gas-phase reaction NbF5(py) → NbF5 + pyridine, py: pyridine; ωB97M(2)//PBE0-D3(BJ) (remark: not checked against measurements); bond dissociation enthalpy at 298 K 131.0 kJ/mol
gas-phase reaction SnH → Sn + H; r2SCAN-D4//PBE0-D3(BJ) (remark: spin-orbit coupling is treated only roughly); bond dissociation enthalpy at 298 K 235.2 kJ/mol